Calculated properties

| Crystal | Case | Theory | Remark | Result |
|---|---|---|---|---|
| C2H4* → CH2CH* + H* on the Si-terminated tetragonal MoSi2(112) surface | - | optB88-vdW//rev-vdW-DF2 | the same calculation in rev-vdW-DF2 missed its lab check; the surface itself rearranges | forward barrier E_a,fwd, referenced to the adsorbed reactant 1.26 eV; E_TS − E(gas-phase reactant) -0.03 eV |
| the reaction Rh(CH2CHCHCH2)(Cp)* → Rh(CH2CHCCH2)(Cp)* + H* on Rh(211) precovered with 11.2 H per nm² | 1.78 nm² cell | rev-vdW-DF2 | this method missed its lab check on clean surfaces' barriers | forward barrier E_a,fwd, referenced to the adsorbed reactant 0.56 eV; E_TS − E(gas-phase reactant) -2.28 eV |
| elementary step CH2C(O)CHC(C)O* + * → CH2C(CH)O* + CCO* on Ru(0001) | - | rev-vdW-DF2 | this method missed its lab check | forward barrier E_a,fwd, referenced to the adsorbed reactant 0.92 eV |
| decomposition of chemisorbed or physisorbed CH3C(CH2)CH2 to surface-bound CH3C(CH)CH2 and H on Al/Ir-terminated IrAl(110) | - | rev-vdW-DF2 | this method missed its lab check | forward barrier E_a,fwd, referenced to the adsorbed reactant 0.71 eV |
| the reaction Al(CH3)2(Cp)* → Al(CH3)2* + (Cp)* on Al-terminated Al3Ta(110) | - | optB88-vdW//rev-vdW-DF2 | the same calculation in rev-vdW-DF2 missed its lab check; the barrier may be far too high, as the path may not begin at the reactant's lowest pose | forward barrier E_a,fwd, referenced to the adsorbed reactant 0.37 eV; E_TS − E(gas-phase reactant) -1.10 eV |
| reaction chain-C6* → CCCCC* + C* on Al-terminated θ-CuAl2(001) | chain-C6: a chain of bare carbon atoms | r²SCAN+rVV10//rev-vdW-DF2 | the same calculation in rev-vdW-DF2 missed its lab check; the surface itself rearranges | forward barrier E_a,fwd, referenced to the adsorbed reactant 1.59 eV |
| the reaction Si2Cl6* → 2 SiCl3* on Si-terminated C54-TiSi2(111) | - | optB88-vdW//rev-vdW-DF2 | the same calculation in rev-vdW-DF2 missed its lab check; only an estimate, as no saddle converged | forward barrier E_a,fwd, referenced to the adsorbed reactant 0.86 eV; E_TS − E(gas-phase reactant) 0.21 eV |
| dissociation of cyclo[CH(SiH2)CHCHCHCH]* into cyclo[CH(SiH)CHCHCHCH]* and H* on Sc/Si-terminated ScSi(010) (c < a < b setting) | - | r²SCAN+rVV10//rev-vdW-DF2 | the same calculation in rev-vdW-DF2 missed its lab check; the program warned about an electronic state | forward barrier E_a,fwd, referenced to the adsorbed reactant 0.72 eV |
| decomposition of chemisorbed or physisorbed CH3CH(CH3)NC(CH3)NC(CH2)CH3 to surface-bound CH3CH(CH3)NC(CH3)NC(CH)CH3 and H on Al/Ni-terminated NiAl(110) | - | r²SCAN+rVV10//rev-vdW-DF2 | the same calculation in rev-vdW-DF2 missed its lab check | forward barrier E_a,fwd, referenced to the adsorbed reactant 0.76 eV |
| reaction cyclo[C(CCH)CCHCHCHCH]* → cyclo[C(C)CCHCHCHCH]* + CH* on Mo(110) precovered with 10.7 O per nm² | 1.12 nm² surface supercell | RPBE//rev-vdW-DF2 | the layer rearranges into a higher form than its reference, and a lower one may exist; the layer has a lower arrangement that the search missed; the barrier may be too high, as the path starts above the reactants' lowest state | forward barrier E_a,fwd, referenced to the adsorbed reactant 1.75 eV |
| reaction Al(N(CH3)2)(Cp)* → Al(Cp)* + N(CH3)2* on Al-terminated Al3Ti(110) | - | r²SCAN+rVV10//rev-vdW-DF2 | the same calculation in rev-vdW-DF2 missed its lab check | forward barrier E_a,fwd, referenced to the adsorbed reactant 0.96 eV |
| H-transfer step from adsorbed CH3CCH to the Ir(111) surface, CH3CCH* → CH3CC* + H* | - | r²SCAN+rVV10//rev-vdW-DF2 | the same calculation in rev-vdW-DF2 missed its lab check | forward barrier E_a,fwd, referenced to the adsorbed reactant 1.25 eV; E_TS − E(gas-phase reactant) -2.14 eV |